Calculated properties

r2SCAN gives intermetallic TaFe2Al5 (I4/mmm, No. 139) a CIE L* of 77, a redness (a*) of 0.00, a CIE 1976 b* coordinate of 3 and a CIELAB chroma C* of 3.
r2SCAN predicts that intermetallic BaAuGa3 (I4mm, No. 107) has a CIE L* of 80, a redness (a*) of 5, a CIE 1976 b* coordinate of 5 and a CIELAB chroma C* of 7.
r2SCAN+rVV10 gives the yttrium arsenide Y2As (Pnma, No. 62) a CIE L* of 66, a redness (a*) of 8, a CIE 1976 b* coordinate of -2 and a CIELAB chroma C* of 9.
r2SCAN+rVV10 gives the silver palladium chloride Ag2PdCl5 (Cmcm, No. 63) a CIE L* of 59, a redness (a*) of 8, a CIE 1976 b* coordinate of 9 and a CIELAB chroma C* of 12.
r2SCAN predicts that the strontium gold germanide Sr2Au2Ge (C2/m, No. 12) has a CIE L* of 77, a redness (a*) of -1, a CIE 1976 b* coordinate of 7 and a CIELAB chroma C* of 7.
r2SCAN gives MgNbMn4 (F-43m) a CIE L* of 83, a redness (a*) of 1, a CIE 1976 b* coordinate of 4 and a CIELAB chroma C* of 4.
r2SCAN predicts that intermetallic La4PdAu3 (Pmm2, No. 25) has a CIE L* of 78, a redness (a*) of 1, a CIE 1976 b* coordinate of 14 and a CIELAB chroma C* of 14.
r2SCAN predicts that ZnGaAl4 (Cmcm) has a CIE L* of 94, a redness (a*) of 0.00, a CIE 1976 b* coordinate of -2 and a CIELAB chroma C* of 2.
r2SCAN predicts that intermetallic BaRh6Bi4 (P-6m2, No. 187) has a CIE L* of 78, a redness (a*) of 0.00, a CIE 1976 b* coordinate of 5 and a CIELAB chroma C* of 5.
r2SCAN gives ω-elemental iron a CIE L* of 80, a redness (a*) of 0.00, a CIE 1976 b* coordinate of -1 and a CIELAB chroma C* of 1.
r2SCAN gives intermetallic Rh3In2Ga (Cmmm, No. 65) a CIE L* of 75, a redness (a*) of 0.00, a CIE 1976 b* coordinate of 1 and a CIELAB chroma C* of 1.
r2SCAN gives intermetallic Ca3Mg2In4 (C2/m, No. 12) a CIE L* of 83, a redness (a*) of 2, a CIE 1976 b* coordinate of 3 and a CIELAB chroma C* of 3.